- ordered Ga₀.₇₅Al₀.₂₅P (P-43m), Pd_Ga center, ordered alloy: DD-RSH-CAM nearest-neighbor Pd-P distance (charge state -2) 2.35 Å, distance of the Pd atom from the lattice site, charge -2 0.02 Å, nearest-neighbor Pd-P distance (charge state -3) 2.33 Å, distance of the Pd atom from the lattice site, charge -3 0.01 Å
- Ti₂AlC (P6₃/mmc), Ca diffusing by the vacancy mechanism, on the Al sublattice, in a pair with one Al vacancy: RPBE on r2SCAN geometries (remark: not checked against measurements; a structure wasn't relaxed in its final electronic state) solute–vacancy binding energy (positive = attractive) 0.00 eV
- Si–O bond-breaking reaction between H2O and the organosilicate low-k model compound Si(CH₃)₂(OH)-OH in the aqueous phase, +3 explicit H2O, pure H2O, associative: ωB97M-V/C-PCM//B3LYP-D4 (remark: this method missed its lab check; the change with temperature is unreliable) log10 of the pseudo-first-order Eyring rate constant per bond in s⁻¹ at 80 °C in pure water -9.5, log10 of the pseudo-first-order Eyring rate constant per bond in s⁻¹ at 160 °C in pure water -7.2
- amorphous In-Zn oxide (In:Zn = 5:1), In atom (bonded to 5 O; to 6 O without the defect; 2.68 Å from the defect) at an O vacancy (charge +2; the missing O was bonded to 4 In; nearest metals In at 2.4 Å, In at 2.4 Å, In at 2.6 Å, In at 2.7 Å and In at 3.6 Å): HSE06 on r2SCAN geometries (remark: such values missed their lab check, which had only other elements; a learned potential made the glass) ¹¹⁵In quadrupole coupling C_Q (eQV_zz/h) 336 MHz
- ordered Mg₀.₇₅Cd₀.₂₅Te (P-43m), Pb_Mg center, alloy with ordered site occupancies, growth conditions best suited to forming the defect, μ_Pb − μ_Pb(elemental) = 0 eV, μ_Mg − μ_Mg(elemental) = -1.08 eV: r2SCAN+rVV10 with HSE06 band edges (remark: not checked against measurements) formation energy (charge +2, Fermi level at VBM) -0.24 eV, formation energy (charge +1, Fermi level at VBM) 0.04 eV, formation energy (charge 0, Fermi level at VBM) 0.92 eV, defect formation energy with EF halfway between the VBM and CBM 0.92 eV
- alpha-quartz SiO₂ (P3₂21), Sn_Si–S_O pair, charge +1, spin 1/2, about C1 symmetry, nucleus: Si with 3 O at 1.58 to 1.59 Å and 1 S at 2.17 Å, 2.17 Å from the atom with the most spin: HSE06 (remark: the isotropic part lacks core polarization) isotropic hyperfine interaction with the ²⁹Si nucleus 20.7 MHz, axial spin-dipolar term b of the ²⁹Si A-tensor (A∥ = a_iso + 2b) 0.48 MHz
- third transition structure in the aqueous H₂O₂ etching of the W-O bond of WO₂(OH)-OWO₂OH, a WO₃ cluster model, with the O-O bond of H₂O₂ left whole, 3 further explicit waters, etchant at 1 mol/L, a path on which the metal first binds the new group; at this point: W-O breaks and H transfer: B3LYP-D4/C-PCM W–O(leaving group) distance 1.919 Å, imag. freq. (abs. value) 470 cm^-1
- a 4-atom Bi cluster on bare TaC(100), lowest flat-lying form: r2SCAN+rVV10 minimum Bi–Bi distance within the cluster 2.95 Å, shortest interatomic distance to C in the surface 2.30 Å, cluster charge by Bader (QTAIM) partitioning -0.43 e, Hirshfeld-partitioned net spin moment on the supported cluster 0.0 μ_B, metal–support adhesion energy of the whole cluster, with the free cluster held in its adsorbed shape (positive if bound) 6.30 eV
- a-HfF₄, ligand transfer F* + TiCl4 → Cl* + TiFCl3, which hands Cl to a top Hf atom (originally bonded to 6 F), surface area of 1.39 nm² per cell: ωB97M-V//r2SCAN+rVV10 (remark: r2SCAN+rVV10 missed its lab check on barriers; a higher saddle may lie on the way; a lower path may exist; one site of one small amorphous model) energy barrier from the adsorbed state 0.10 eV, ETS − E_separated reactants -0.78 eV, activation energy of the reverse reaction, measured from the adsorbed products 0.07 eV
- In diffusion along the Σ3 (111)[1-10] symmetric tilt grain boundary in fcc Cu: RPBE (remark: the same calculation in r2SCAN missed its lab check) excess energy of In on a substitutional site over the most favorable In configuration there 0.00 eV, relative stability of the In_Cu–V_Cu pair (energy above the most stable In state there) 0.74 eV
- bare α-Al2O3(1-102), etch step CH2F2(g) → CH2F (on 1 Al and 1 O) + F (on 1 Al) (CH2F2 breaking its C-F bond), 1.22 nm² cell: RPBE//r2SCAN+rVV10 (remark: not checked against measurements) binding energy of the reactant to the surface (negative if bound) -0.01 eV, E_rxn (product minus isolated reactants) -1.10 eV
- zinc-blende SiC, Ag_Si center, 3C polytype, charge -1, spin 1, about C3v symmetry, nucleus: C with 3 Si at 1.82 to 1.84 Å and 1 Ag at 2.15 Å, with the most spin, mean of 3 alike: DD-PBE0 on HSE06 geometries isotropic HFCC for ¹³C 19.3 MHz, ¹³C anisotropic hyperfine parameter b (A∥ = a + 2b) 16.5 MHz, Voronoi atomic spin population ρ 0.361 electrons